Calculations on an H atom (of a hydroxyl; nearest O at 0.963 and 2.61 Å; its O has Ga at 1.89 Å (which has 5 O)) at interstitial H (charge -1; as a hydroxyl; nearest metals Ga at 2.4 Å, Zn at 2.7 Å, Ga at 2.8 Å, Ga at 3.0 Å and Ga at 3.0 Å) in a-GaZnO (Ga:Zn = 2:1) with HSE06 on r2SCAN geometries (remark: such values missed their lab check, which had only other elements; a learned potential made the glass; metals trap two of the electrons) yield a nuclear quadrupole coupling constant C_Q of ²H of 0.314 MHz and a quadrupolar asymmetry parameter ηQ of 0.05. Calculations on an H atom (neighbours Ga at 1.63 Å (which has 4 O), Ga at 1.74 Å (4 O); nearest O at 2.28 and 2.47 Å) at an O vacancy holding one H (charge +1; as H on metal; the missing O was bonded to 3 Ga; nearest metals Ga at 1.7 Å, Ga at 1.9 Å, Ga at 2.2 Å, In at 3.2 Å and Ga at 3.7 Å) in a-InGaO (In:Ga = 1:2) with HSE06 on r2SCAN geometries (remark: such values missed their lab check, which had only other elements; a learned potential made the glass; includes a lasting rearrangement of the glass) yield a nuclear quadrupole coupling constant C_Q of ²H of 0.064 MHz and a quadrupolar asymmetry parameter ηQ of 0.68. Calculations on an H atom (of a hydroxyl; nearest O at 0.977 and 1.97 Å; its O has Zn at 2.01 Å (which has 4 O), In at 2.24 Å (4 O)) at interstitial H (charge -1; as a hydroxyl; nearest metals Zn at 2.5 Å, In at 2.7 Å, Zn at 2.7 Å, Zn at 2.8 Å and In at 3.1 Å) in a-In–Ga–Zn–O with cation ratio In:Ga:Zn = 2:1:3 with r2SCAN meta-GGA (remark: such values missed their lab check, which had only other elements; a learned potential made the glass; metals trap two of the electrons, and in HSE06 such forms are almost never as stable as charge +1; includes a lasting rearrangement of the glass) yield a nuclear quadrupole coupling constant C_Q of ²H of 0.260 MHz and a quadrupolar asymmetry parameter ηQ of 0.02. With r2SCAN meta-GGA, we obtain for an H atom (of a hydroxyl; nearest O at 0.993 and 1.67 Å; its O has Zn at 1.97 Å (which has 4 O), Zn at 2.09 Å (4 O), Zn at 2.22 Å (5 O)) at interstitial H (charge +1; as a hydroxyl; nearest metals Zn at 2.3 Å, Zn at 2.4 Å, Zn at 2.5 Å, Zn at 2.5 Å and Zn at 2.8 Å) in a-InZnO (In:Zn = 1:5) (remark: such values missed their lab check, which had only other elements; a learned potential made the glass) a nuclear quadrupole coupling constant C_Q of ²H of 0.208 MHz and a quadrupolar asymmetry parameter ηQ of 0.06. With r2SCAN meta-GGA, we obtain for an H atom (of a hydroxyl; nearest O at 0.976 and 2.13 Å; its O has Ga at 1.95 Å (which has 5 O), Zn at 2.07 Å (5 O)) at an O vacancy holding two H (charge +2; as one H on metal and a hydroxyl; the missing O was bonded to 2 Ga and 1 Zn; nearest metals Ga at 1.5 Å, Zn at 2.4 Å, Ga at 2.5 Å, Zn at 3.1 Å and Zn at 3.3 Å) in a-GaZnO (Ga:Zn = 1:1) (remark: such values missed their lab check, which had only other elements; a learned potential made the glass) a nuclear quadrupole coupling constant C_Q of ²H of 0.266 MHz and a quadrupolar asymmetry parameter ηQ of 0.07. With HSE06 on r2SCAN geometries, we obtain for an H atom (of a hydroxyl; nearest O at 0.986 and 1.72 Å; its O has In at 2.25 Å (which has 3 O), In at 2.27 Å (6 O), In at 2.34 Å (6 O)) at interstitial H (charge -1; as a hydroxyl; nearest metals In at 2.3 Å, Zn at 2.5 Å, In at 2.5 Å, In at 2.7 Å and Zn at 3.0 Å) in amorphous In-Ga-Zn oxide (In:Ga:Zn = 5:1:3) (remark: such values missed their lab check, which had only other elements; a learned potential made the glass; metals trap two of the electrons, and in HSE06 such forms are almost never as stable as charge +1; includes a lasting rearrangement of the glass) a nuclear quadrupole coupling constant C_Q of ²H of 0.233 MHz and a quadrupolar asymmetry parameter ηQ of 0.04. Calculations on an H atom (neighbours Zn at 1.70 Å (which has 3 O), Zn at 1.73 Å (2 O); nearest O at 2.75 and 2.79 Å) at an O vacancy holding two H (charge 0; as two H on metals; the missing O was bonded to 4 Zn; nearest metals Zn at 1.6 Å, Zn at 1.8 Å, Zn at 2.3 Å, Zn at 2.6 Å and Zn at 3.4 Å) in a-GaZnO (Ga:Zn = 1:2) with r2SCAN meta-GGA (remark: such values missed their lab check, which had only other elements; a learned potential made the glass) yield a nuclear quadrupole coupling constant C_Q of ²H of 0.054 MHz and a quadrupolar asymmetry parameter ηQ of 0.43. With LAK on r2SCAN geometries, we obtain for an H atom (neighbours In at 1.84 Å (which has 5 O), In at 1.93 Å (5 O); nearest O at 2.47 and 2.53 Å) at interstitial H (charge -1; as H on metal; nearest metals In at 1.8 Å, In at 1.9 Å, Ga at 2.9 Å, Ga at 3.0 Å and Ga at 3.1 Å) in a-In–Ga–Zn–O with cation ratio In:Ga:Zn = 3:2:1 (remark: such values missed their lab check, which had only other elements; a learned potential made the glass; usually not the lowest form at this charge; includes a lasting rearrangement of the glass) a nuclear quadrupole coupling constant C_Q of ²H of 0.070 MHz and a quadrupolar asymmetry parameter ηQ of 0.14. With LAK on r2SCAN geometries, we obtain for an H atom (neighbours In at 2.02 Å (which has 5 O), In at 2.13 Å (4 O), In at 2.40 Å (5 O); nearest O at 2.56 and 2.69 Å) at an O vacancy holding one H (charge +1; as H on metal; the missing O was bonded to 4 In; nearest metals In at 2.1 Å, In at 2.2 Å, In at 2.2 Å, In at 2.4 Å and In at 3.8 Å) in amorphous In-Zn oxide (In:Zn = 5:1) (remark: such values missed their lab check, which had only other elements; a learned potential made the glass; includes a lasting rearrangement of the glass) a nuclear quadrupole coupling constant C_Q of ²H of 0.036 MHz and a quadrupolar asymmetry parameter ηQ of 0.09. With r2SCAN meta-GGA, we obtain for an H atom (of a hydroxyl; nearest O at 0.976 and 1.81 Å; its O has Zn at 1.91 Å (which has 4 O), In at 2.30 Å (6 O)) at interstitial H (charge +1; as a hydroxyl; nearest metals Zn at 2.4 Å, In at 2.6 Å, In at 2.8 Å, In at 2.9 Å and In at 3.0 Å) in a-InZnO (In:Zn = 2:1) (remark: such values missed their lab check, which had only other elements; a learned potential made the glass; the structure isn't a minimum in HSE06) a nuclear quadrupole coupling constant C_Q of ²H of 0.254 MHz and a quadrupolar asymmetry parameter ηQ of 0.09. With r2SCAN meta-GGA, we obtain for an H atom (of a hydroxyl; nearest O at 0.990 and 1.70 Å; its O has Zn at 2.00 Å (which has 3 O), Zn at 2.10 Å (4 O), Zn at 2.20 Å (5 O)) at interstitial H (charge -1; as a hydroxyl; nearest metals Zn at 2.3 Å, Zn at 2.4 Å, Zn at 2.6 Å, Ga at 2.6 Å and Zn at 2.6 Å) in a-GaZnO (Ga:Zn = 1:5) (remark: such values missed their lab check, which had only other elements; a learned potential made the glass; metals trap two of the electrons, and in HSE06 such forms are almost never as stable as charge +1; includes a lasting rearrangement of the glass) a nuclear quadrupole coupling constant C_Q of ²H of 0.215 MHz and a quadrupolar asymmetry parameter ηQ of 0.02. With HSE06 on r2SCAN geometries, we obtain for an H atom (neighbours Ga at 1.63 Å (which has 4 O); nearest O at 2.48 and 2.64 Å) at an O vacancy holding one H (charge -1; as H on metal; the missing O was bonded to 1 In, 2 Ga and 1 Zn; nearest metals Ga at 1.6 Å, Ga at 1.8 Å, Zn at 2.5 Å, In at 2.8 Å and Ga at 3.3 Å) in a-In–Ga–Zn–O with cation ratio In:Ga:Zn = 2:3:1 (remark: such values missed their lab check, which had only other elements; a learned potential made the glass; metals trap two of the electrons, and in HSE06 such forms are almost never as stable as charge +1) a nuclear quadrupole coupling constant C_Q of ²H of 0.056 MHz and a quadrupolar asymmetry parameter ηQ of 0.09. With r2SCAN meta-GGA, we obtain for an H atom (neighbours Ga at 1.76 Å (which has 4 O), In at 1.86 Å (5 O); nearest O at 2.38 and 2.53 Å) at interstitial H (charge -1; as H on metal; nearest metals Ga at 1.8 Å, In at 1.9 Å, In at 3.0 Å, In at 3.6 Å and In at 3.7 Å) in amorphous In-Ga oxide (In:Ga = 1:1) (remark: such values missed their lab check, which had only other elements; a learned potential made the glass; usually not the lowest form at this charge; includes a lasting rearrangement of the glass) a nuclear quadrupole coupling constant C_Q of ²H of 0.081 MHz and a quadrupolar asymmetry parameter ηQ of 0.05. With LAK on r2SCAN geometries, we obtain for an H atom (of a hydroxyl; nearest O at 0.972 and 2.37 Å; its O has In at 2.17 Å (which has 6 O), In at 2.20 Å (6 O)) at interstitial H (charge -1; as a hydroxyl; nearest metals In at 2.4 Å, In at 2.6 Å, In at 2.8 Å, In at 2.8 Å and In at 3.5 Å) in amorphous In-Ga oxide (In:Ga = 3:1) (remark: such values missed their lab check, which had only other elements; a learned potential made the glass; it may ionize in a larger cell; metals trap two of the electrons, and in HSE06 such forms are almost never as stable as charge +1; includes a lasting rearrangement of the glass) a nuclear quadrupole coupling constant C_Q of ²H of 0.280 MHz and a quadrupolar asymmetry parameter ηQ of 0.06. With r2SCAN meta-GGA, we obtain for an H atom (of a hydroxyl; nearest O at 0.976 and 1.74 Å; its O has Zn at 1.94 Å (which has 4 O), Zn at 1.95 Å (3 O)) at interstitial H (charge -1; as a hydroxyl; nearest metals Zn at 2.5 Å, Zn at 2.6 Å, Ga at 2.6 Å, Zn at 2.7 Å and Zn at 3.0 Å) in a-In–Ga–Zn–O with cation ratio In:Ga:Zn = 5:1:6 (remark: such values missed their lab check, which had only other elements; a learned potential made the glass; it may ionize in a larger cell; metals trap two of the electrons, and in HSE06 such forms are almost never as stable as charge +1; includes a lasting rearrangement of the glass) a nuclear quadrupole coupling constant C_Q of ²H of 0.251 MHz and a quadrupolar asymmetry parameter ηQ of 0.03. Calculations on an H atom (of a hydroxyl; nearest O at 0.968 and 1.97 Å; its O has Zn at 2.07 Å (which has 5 O), Zn at 2.13 Å (4 O), In at 2.36 Å (6 O)) at interstitial H (charge +1; as a hydroxyl; nearest metals Zn at 2.5 Å, Zn at 2.5 Å, Zn at 2.7 Å, Zn at 2.7 Å and In at 2.8 Å) in a-InZnO (In:Zn = 1:2) with r2SCAN meta-GGA (remark: such values missed their lab check, which had only other elements; a learned potential made the glass) yield a nuclear quadrupole coupling constant C_Q of ²H of 0.288 MHz and a quadrupolar asymmetry parameter ηQ of 0.05. Calculations on an H atom (of a hydroxyl; nearest O at 0.963 and 3.34 Å; its O has Zn at 2.00 Å (which has 3 O), In at 2.14 Å (5 O)) at interstitial H (charge -1; as a hydroxyl; nearest metals Zn at 2.6 Å, In at 2.7 Å, Ga at 3.4 Å, Ga at 3.5 Å and Zn at 3.6 Å) in InGaZnO4 in a low-density amorphous state at 5.24 g/cm³ with r2SCAN meta-GGA (remark: such values missed their lab check, which had only other elements; a learned potential made the glass; metals trap two of the electrons, and in HSE06 such forms are almost never as stable as charge +1; includes a lasting rearrangement of the glass) yield a nuclear quadrupole coupling constant C_Q of ²H of 0.313 MHz and a quadrupolar asymmetry parameter ηQ of 0.04. With HSE06 on r2SCAN geometries, we obtain for an H atom (neighbours In at 1.85 Å (which has 5 O), Ga at 1.86 Å (4 O); nearest O at 2.35 and 2.60 Å) at interstitial H (charge -1; as H on metal; nearest metals In at 1.9 Å, Ga at 1.9 Å, Zn at 2.6 Å, Ga at 2.8 Å and Zn at 3.1 Å) in a-In–Ga–Zn–O with cation ratio In:Ga:Zn = 1:4:1 (remark: such values missed their lab check, which had only other elements; a learned potential made the glass; usually not the lowest form at this charge; includes a lasting rearrangement of the glass) a nuclear quadrupole coupling constant C_Q of ²H of 0.062 MHz and a quadrupolar asymmetry parameter ηQ of 0.14. Calculations on an H atom (of a hydroxyl; nearest O at 0.983 and 1.90 Å; its O has Ga at 1.94 Å (which has 5 O), In at 2.26 Å (4 O), In at 2.50 Å (6 O)) at interstitial H (charge -1; as a hydroxyl; nearest metals Ga at 2.5 Å, In at 2.7 Å, In at 2.8 Å, In at 3.0 Å and In at 3.1 Å) in amorphous In-Ga oxide (In:Ga = 2:1) with HSE06 on r2SCAN geometries (remark: such values missed their lab check, which had only other elements; a learned potential made the glass; it may ionize in a larger cell; metals trap two of the electrons, and in HSE06 such forms are almost never as stable as charge +1; includes a lasting rearrangement of the glass) yield a nuclear quadrupole coupling constant C_Q of ²H of 0.240 MHz and a quadrupolar asymmetry parameter ηQ of 0.02. With LAK on r2SCAN geometries, we obtain for an H atom (neighbours Ga at 1.79 Å (which has 4 O), In at 1.80 Å (4 O); nearest O at 2.50 and 2.55 Å) at an O vacancy with one H 2.1 Å away (charge -1; as H on metal; the missing O was bonded to 1 In and 3 Zn; the metals nearest to the vacant site are Zn at 1.6 Å, Zn at 1.9 Å, In at 2.0 Å, Zn at 2.7 Å and Zn at 3.3 Å) in a-In–Ga–Zn–O with cation ratio In:Ga:Zn = 3:1:1 (remark: such values missed their lab check, which had only other elements; a learned potential made the glass; it may ionize in a larger cell; metals trap two of the electrons, and in HSE06 such forms are almost never as stable as charge +1) a nuclear quadrupole coupling constant C_Q of ²H of 0.074 MHz and a quadrupolar asymmetry parameter ηQ of 0.17.